Calculated properties

[r2SCAN meta-GGA] Ca2Au3Si (Pmm2): elastic constant (C44) = 25.0 GPa, elastic constant (C55) = 27.7 GPa, elastic constant (C66) = 30.6 GPa
[r²SCAN+rVV10] SrZn3Sb3 (R-3): calculated band gap = 0.0 eV